First-principles data

La7Zn3N2 in Cmmm, no. 65 | r2SCAN | free-carrier plasma frequency 2.99 eV | Fermi velocity vF (rms) 3.72 ×10⁵ m/s | product of resistivity and mean free path 21.4 ×10⁻¹⁶ Ω m² | ωp,min 2.50 eV | plasma frequency along the direction where it is highest 3.55 eV | resistivity scaling figure of merit ρλ for the best axis 16.1 ×10⁻¹⁶ Ω m²
LaMg6In4 in P-6m2, no. 187 | r2SCAN | free-carrier plasma frequency 3.52 eV | Fermi velocity vF (rms) 6.16 ×10⁵ m/s | product of resistivity and mean free path 25.6 ×10⁻¹⁶ Ω m² | ωp,min 3.46 eV | plasma frequency along the direction where it is highest 3.63 eV | resistivity scaling figure of merit ρλ for the best axis 22.1 ×10⁻¹⁶ Ω m²
BaRuAuP in P4/nmm, no. 129 | r2SCAN | free-carrier plasma frequency 3.46 eV | Fermi velocity vF (rms) 5.42 ×10⁵ m/s | product of resistivity and mean free path 24.9 ×10⁻¹⁶ Ω m² | ωp,min 1.82 eV | plasma frequency along the direction where it is highest 4.04 eV | resistivity scaling figure of merit ρλ for the best axis 19.2 ×10⁻¹⁶ Ω m²
Ni3Pt2Cu in C2/m, no. 12 | r2SCAN | free-carrier plasma frequency 4.08 eV | Fermi velocity vF (rms) 2.84 ×10⁵ m/s | product of resistivity and mean free path 12.6 ×10⁻¹⁶ Ω m² | ωp,min 3.92 eV | plasma frequency along the direction where it is highest 4.21 eV | resistivity scaling figure of merit ρλ for the best axis 12.1 ×10⁻¹⁶ Ω m²
Cu5IrCl12 in C2/m, no. 12 | r²SCAN+U+rVV10 | free-carrier plasma frequency 0.52 eV | Fermi velocity vF (rms) 1.03 ×10⁵ m/s | product of resistivity and mean free path 197 ×10⁻¹⁶ Ω m² | ωp,min 0.22 eV | plasma frequency along the direction where it is highest 0.80 eV | resistivity scaling figure of merit ρλ for the best axis 90.6 ×10⁻¹⁶ Ω m²
ScNbGe in I4/mmm, no. 139 | r2SCAN | free-carrier plasma frequency 3.18 eV | Fermi velocity vF (rms) 3.08 ×10⁵ m/s | product of resistivity and mean free path 16.9 ×10⁻¹⁶ Ω m² | ωp,min 2.08 eV | plasma frequency along the direction where it is highest 3.61 eV | resistivity scaling figure of merit ρλ for the best axis 13.2 ×10⁻¹⁶ Ω m²
V3Cr2Ni in P4/mmm, no. 123 | r2SCAN | free-carrier plasma frequency 3.82 eV | Fermi velocity vF (rms) 3.19 ×10⁵ m/s | product of resistivity and mean free path 12.0 ×10⁻¹⁶ Ω m² | ωp,min 3.26 eV | plasma frequency along the direction where it is highest 4.07 eV | resistivity scaling figure of merit ρλ for the best axis 10.4 ×10⁻¹⁶ Ω m²
Ca6Cu2Au in Immm | r2SCAN | free-carrier plasma frequency 2.41 eV | Fermi velocity vF (rms) 2.84 ×10⁵ m/s | product of resistivity and mean free path 26.0 ×10⁻¹⁶ Ω m² | ωp,min 2.36 eV | plasma frequency along the direction where it is highest 2.46 eV | resistivity scaling figure of merit ρλ for the best axis 25.2 ×10⁻¹⁶ Ω m²
Ba2LaPt in Amm2, no. 38 | r²SCAN+rVV10 | free-carrier plasma frequency 2.14 eV | Fermi velocity vF (rms) 3.05 ×10⁵ m/s | product of resistivity and mean free path 35.7 ×10⁻¹⁶ Ω m² | ωp,min 1.90 eV | plasma frequency along the direction where it is highest 2.38 eV | resistivity scaling figure of merit ρλ for the best axis 29.0 ×10⁻¹⁶ Ω m²
SrMg4Ga2 in Cmmm, no. 65 | r2SCAN | free-carrier plasma frequency 5.47 eV | Fermi velocity vF (rms) 8.36 ×10⁵ m/s | product of resistivity and mean free path 14.3 ×10⁻¹⁶ Ω m² | ωp,min 5.02 eV | plasma frequency along the direction where it is highest 5.99 eV | resistivity scaling figure of merit ρλ for the best axis 12.5 ×10⁻¹⁶ Ω m²
Rh2AuAl8 in C2/m, no. 12 | r2SCAN | free-carrier plasma frequency 4.21 eV | Fermi velocity vF (rms) 7.58 ×10⁵ m/s | product of resistivity and mean free path 22.2 ×10⁻¹⁶ Ω m² | ωp,min 3.22 eV | plasma frequency along the direction where it is highest 4.91 eV | resistivity scaling figure of merit ρλ for the best axis 17.0 ×10⁻¹⁶ Ω m²
Ni3Se8 in R-3 | r2SCAN | free-carrier plasma frequency 2.38 eV | Fermi velocity vF (rms) 3.27 ×10⁵ m/s | product of resistivity and mean free path 31.4 ×10⁻¹⁶ Ω m² | ωp,min 2.26 eV | plasma frequency along the direction where it is highest 2.43 eV | resistivity scaling figure of merit ρλ for the best axis 30.3 ×10⁻¹⁶ Ω m²